[r²SCAN] trigonal Sc3PBi2 (P-3m1): average volume per atom = 24.1 A^3/atom